Crystal, Symmetry, Case, Method, Remark, Result
m-HfO2, -, "Cu on the Hf site, total spin moment of 1 μB in the 0 charge state and 2 μB in the -1 charge state, with a metastable structure in the -1 charge state", r2SCAN, the same atoms are lower as another defect; a lower electronic state was found; from an extrapolated curve; such values missed their lab check, "E_rel (q = 0, from the q = -1 geometry) 1.15 eV"
β-Si3N4, No. 176, "N vacancy complexed with antisite Si on the N sublattice, N sites with 3 Si ligands, mean bond length 1.73 Å, and 3 Si ligands, mean bond length 1.74 Å, net spin moment 1 μB when the charge is +1 and 0 μB when it is 0, metastable geometry at charge +1", HISS, such values missed their lab check, "E_rel (q = +1, from the q = 0 geometry) 0.97 eV; Huang–Rhys S of the final charge state +1 after a vertical transition at the geometry of charge state 0 19; ħΩ (charge +1, +1/0 configuration coordinate) 44 meV; E_rel (q = 0, from the q = +1 geometry) 1.15 eV; Huang–Rhys S of the final charge state 0 after a vertical transition at the geometry of charge state +1 19; ħΩ (charge 0, +1/0 configuration coordinate) 54 meV"